Simulation summary

Within LAK on r2SCAN geometries, an In atom (neighbours O at 2.03, 2.05, 2.15 and 2.21 Å; nearest metal Ga at 3.12 Å; 2.26 Å from the defect) at an O vacancy (charge +1; the missing O was bonded to 2 In and 1 Ga; nearest metals Ga at 1.7 Å, In at 2.3 Å, In at 2.4 Å, In at 3.1 Å and Ga at 3.5 Å) in a-In-Ga-O (cation ratio In:Ga = 3:1) (remark: not checked against measurements; a learned potential made the glass; the isotropic part lacks core polarization; this form is never the stable one in HSE06) is found to have an isotropic ¹¹⁵In hyperfine coupling of -8.1 MHz, a principal ¹¹⁵In hyperfine value (smallest in size) of 10.9 MHz, a principal ¹¹⁵In hyperfine value (middle in size) of -15.4 MHz and a principal ¹¹⁵In hyperfine value (largest in size) of -19.8 MHz.